Simulation summary

At the DFT (PBEsol) level, a neutral calcium-site vacancy (V(Ca)) in CaCd3O4 (space group P4/mmm) (32-atom cell, from the pure elements) shows a formation energy of 8.3 eV.
At the HSE06 hybrid DFT level, a neutral gold-site vacancy (V(Au)) in CaAu2 (space group Imma) (24-atom cell, Ca-rich) (remark: doubtful: it includes the strain energy of another functional's geometry) shows a formation energy of -0.2 eV.
According to r2SCAN meta-GGA, neutral interstitial lanthanum (La(i)) in La3Pt2Zn4 (space group C2/m) (27-atom cell, from the pure elements) has a formation energy of 1.7 eV.
According to r²SCAN+D4, a neutral O vacancy (3-fold site) in AlPO4 (space group Cmcm) (48-atom cell, from the pure elements) has a formation energy of 5.9 eV.
At the PET-OMat-S (machine-learned potential) level, a neutral gallium-on-zinc antisite (Ga(Zn)) in Mg6ZnGa (space group C2/m) (32-atom cell, from the pure elements) shows a formation energy of -0.1 eV.
At the PET-OMAD-S (machine-learned potential) level, a neutral rhodium-on-lanthanum antisite (Rh(La)) in La2Rh3Al (space group R-3m) (24-atom cell, from the pure elements) shows a formation energy of 2.6 eV.
According to HSE06 hybrid DFT, a neutral Sn vacancy in PtPdSn4 (space group P4/mmm) (24-atom cell, from the pure elements) (remark: doubtful: it includes the strain energy of another functional's geometry) has a formation energy of 0.9 eV.
According to DFT (PBEsol), a neutral tin-site vacancy (V(Sn)) in Ti4InSnC2 (space group P-6m2) (32-atom cell, from the pure elements) has a formation energy of 2.1 eV.